Calculated properties

- free-standing (100) slab of polar orthorhombic (Pca21) ZrO$_2$ with 4 cation layers, c-axis polarization, 2 H$_2$O added to each side of the slab, in-plane cell area 26 Å²: r²SCAN+rVV10 (remark: not checked against measurements) energy above the monoclinic bulk (space group P21/c), with H$_2$O referenced to the free molecule at 0 K -2.0 meV per cation, polymorph energy of the bulk from which the slab was cut, measured from the monoclinic (P21/c) bulk 34.8 meV per cation
- gaseous BMe2(SMe), name: (methanethiolato)dimethylborane: CCSD(T)//ωB97X-D3(BJ) (remark: not checked against measurements) vertical IE 9.50 eV, adiabatic ionization energy 9.06 eV
- clean Ru(0001) surface, RuO4 adsorbed on a full inhibitor layer of trimethylamine (bound by NMe3 → C3H8N* + ½ H2; 3.2 per nm²), less one molecule per cell,, 1.57 nm² periodic slab model: transition-state theory on optB88-vdW//r²SCAN+rVV10 (remark: not checked against measurements; with estimated vibrations) molecular desorption activation energy from the local Arrhenius slope at 250 °C 4.27 eV, log10 of the rate coefficient for molecular desorption in s⁻¹ at 150 °C -33.2, log10 of the rate coefficient for molecular desorption in s⁻¹ at 250 °C -23.4, log10 of the rate coefficient for molecular desorption in s⁻¹ at 350 °C -16.8
- gaseous CoCp(CO)2⁻, doublet, anion of: dicarbonyl(cyclopentadienyl)cobalt: ωB97X-D3(BJ) zero-point vibrational energy (ZPVE) 2.639 eV